First-principles data

A freestanding sheet of ReMoS4 was studied in PBE+SOC, where its electronic DOS in a window of about ±0.2 eV centered on the Fermi energy equals 0.549 states/eV per atom.
Within PBE, Pb2SnSe3 (P-3m1) is found to have a V/N of 29.2 Å^3/atom.
Experiment gives GeSb2Te4 (stable, layered, R-3m) a density of 6.467 g/cm³ (calculated from lattice parameters). Within PBEsol, GeSb2Te4 (I-4m2, no. 119) is found to have a lattice parameter a of 6.016 Å, a c of 11.89 Å, a calculated density of 6.379 g cm⁻³ and an avg. NN distance r_NN of 2.969 Å.
Within LDA, AgPtMnGe (F-43m, no. 216) is found to have an electronic DOS in a window of about ±0.2 eV centered on the Fermi energy of 0.393 states/eV per atom, a mean Fermi velocity ⟨v_F⟩ of 5.075 10⁵ m/s, a spin polarisation near the Fermi level of 5.28 % and a maximum local spin moment of 3.547 Bohr magnetons.
ordered Ge0.75Si0.25O2 (P2, no. 3) ((001) biaxial strain, ε = -1%) was studied in rigid-ion Morse (force field), where its V/N equals 9.0 Å^3/atom.
Hf2PbSrO6 (Pmm2, no. 25) ((001) biaxial strain, ε = +1.5%) was studied in PBE, where its mean in-plane stress σ_∥ (positive = tensile) equals 4.289 GPa.
A freestanding sheet of CrCoCl6 (+4% uniaxial strain along the shortest lattice vector) was studied in PBEsol, where its magnetic moment equals 0.38 μB per atom.
Within PBE, TiWO4 (Cmmm, no. 65) (8 GPa) is found to have a theoretical band gap of 0.00 eV.
Measurements on KTaO3 (Pm-3m) find an electron mass of 0.5 m_e (density-of-states, degenerate n-type, Schottky barrier tunnelling). Within r2SCAN, KTaO3 (Pm-3m) (+2.4% biaxial strain in the (111) plane) (remark: doubtful: the result may have an error that comes from the set-up or the analysis) is found to have an electron effective mass m* of 0.43 m0.
MgAg2 (Cmcm) (at 8 GPa) was studied in WC (remark: doubtful: this method may have relaxed the cell to another structure than the given one), where its minimum optical phonon frequency ω_min at the Γ point (imaginary modes negative) equals 43.26 1/cm.
Within PBE, Ti3SrBa2O9 (Pmm2, no. 25) ([001] axis strained uniaxially by -3.6%) is found to have an energy relative to the unstrained structure of 4.319 meV/atom and a σ (uniaxial, tension positive) of -3.106 GPa.
Within PBEsol, ordered Ta0.5Nb0.5 (Cmmm, no. 65) (constrained to the TaMo lattice) is found to have an electronic DOS g(E_F) of 1.325 states/eV per atom and a mean Fermi velocity ⟨v_F⟩ of 5.606 10⁵ m/s.
CuLiHBr (R3m, no. 160) was studied in PET-MAD-S 1.6 (machine-learned potential), where its G_H equals 12.03 GPa, its Hill-averaged Young's modulus equals 32.00 GPa, its second-order elastic constant C11 equals 52.04 GPa, its second-order elastic constant C12 equals 21.74 GPa, its second-order elastic constant C13 equals 18.22 GPa and its second-order elastic constant C33 equals 62.53 GPa.
Within PBE, GeSb2SeTe3 (Imm2, no. 44) (1 GPa) is found to have a V/N of 31.2 Å^3/atom.
Al4P2AsSb (Pmm2) (on the lattice of Ga4P2AsSb) was studied in PBE, where its theoretical band gap equals 0.97 eV.
AgCu2Sn (Pm) (+1.6% uniaxial strain along [010]) was studied in PET-MAD-S 1.6 (machine-learned potential), where its V/N equals 15.8 Å^3/atom.
Within r2SCAN, PbLa3 (Pm-3m, no. 221) (remark: doubtful) is found to have a mean Fermi velocity ⟨v_F⟩ of 3.210 10⁵ m/s.
A freestanding sheet of SbI3 (under an in-plane biaxial strain of +1.6%) was studied in r2SCAN, where its avg. NN distance r_NN equals 3.048 Å, its distance between the outermost atomic planes equals 3.519 Å, its d_min(Sb–first shell) equals 3.048 Å and its maximum first-shell Sb–neighbour separation r_max equals 3.048 Å.
In4GaAs2Sb3 (R3m) (+3% biaxial strain in the (001) plane) was studied in PET-OMat-S (machine-learned potential), where its V/N equals 34.1 Å^3/atom.
SnGe2SeTe2 (P3m1) was studied in rev-vdW-DF2, where its lattice parameter a equals 4.224 Å, its c equals 10.72 Å, its calculated density equals 5.997 g cm⁻³ and its avg. NN distance r_NN equals 2.866 Å.
Within PBE, Zn3Ni20B6 (Fm-3m, no. 225) is found to have a magnetic moment of 0.00 μB per atom.
Within PET-OMat-S (machine-learned potential), Ta2CrMoP4 (P3m1) is found to have a V/N of 14.7 Å^3/atom.
ordered Ge1.5Si1.5N4 (P-6, no. 174) was studied in PET-OMat-S+D3(BJ) (machine-learned potential), where its V/N equals 11.4 Å^3/atom.
Within r2SCAN, TaTiGe2Si2 (F222, no. 22) ([100] axis strained uniaxially by -0.75%) is found to have a V/N of 15.0 Å^3/atom.